Compound  Space group  System  Functional  Remark  Result
Na2SrO2(11-20)  P-3m1  slab thickness = 7.5 Å  r2SCAN+D3(BJ)-ATM  -  specific surface energy 1.06 J/m^2
GeSi2  P2/m  substitutional phosphorus impurity at the silicon site (PSi) (next to 2 Ge and 2 Si), sublattice concentration 1/16  HSE06  doubtful: it includes the strain energy of another functional's geometry  ΔE_sub 0.51 eV
Fe3Al4  C2/m  -  PBEsol  -  lattice parameter a 9.996 Å; cell parameter along the b axis 7.431 Å; cell parameter along the c axis 7.667 Å; angle between the a and c axes of the conventional cell 106.3 degrees
ZrNb3CN3  P3m1  -  PBEsol  -  compression modulus 312 GPa
CoC14N2H18O5  Pm  substitutional chlorine impurity at the oxygen site (ClO) (site 1 of 5), sublattice concentration 1/5  LDA  doubtful: the moment doesn't fit the electron count, so bands are partly filled on this k-mesh  total magnetization of the cell 2.297 μ_B; largest local magnetic moment (spin contribution) 2.280 μ_B
HfTiV2N4  R3m  -  HSE06  -  N(E) within ~0.2 eV of EF 0.394 states/eV per atom
La2YNi(110)  P4mm  slab thickness = 4.9 Å  r2SCAN+rVV10  -  calculated energy band gap 0.00 eV
RbSc5Te2Se6  Cm  -  r2SCAN  -  mass density 4.437 g cm⁻³; mean NN distance 2.770 Å; lattice parameter a 20.56 Å; cell parameter along the b axis 3.975 Å; cell parameter along the c axis 9.819 Å; angle between the a and c axes of the conventional cell 104.3 degrees
PtS2  Pnnm  -  vdW-DF3-opt1  -  N(E) within ~0.4 eV of EF 0.521 states/eV per atom
BaRhSbO6  P312  -  HSE06  -  calculated largest energy gap near the Fermi level 1.562 eV; calculated energy separation between the highest filled and lowest empty states 1.562 eV; largest local magnetic moment (spin contribution) 1.054 μ_B
Nb2Co(101)  I4/mcm  slab thickness = 5.7 Å  r2SCAN+rVV10  -  calculated energy band gap 0.00 eV
In2SnS5  P1  -  r2SCAN+D3(BJ)  -  calculated largest energy gap near the Fermi level 1.825 eV; calculated energy separation between the highest filled and lowest empty states 1.825 eV
BaCdAsF(100)  P4/nmm  slab thickness = 13.1 Å  WC  -  calculated direct gap Eg,dir 1.141 eV
ScPdSi(001)  Pnma  slab thickness = 7.5 Å  HSE06  doubtful: it includes the strain energy of another functional's geometry  specific surface energy 1.96 J/m^2
Ta2Pt3S2Se8  C2/m  ultrathin sheet, 1L  r2SCAN+D3(BJ)  -  E_vac − EF 5.34 eV
NiSO4  Cmcm  neutral S interstitial, 48-atom cell  DD-PBE0  not the ground state  calculated largest energy gap near the Fermi level 3.843 eV; calculated energy separation between the highest filled and lowest empty states 3.843 eV; total magnetization of the cell 16 μ_B; largest local magnetic moment (spin contribution) 1.770 μ_B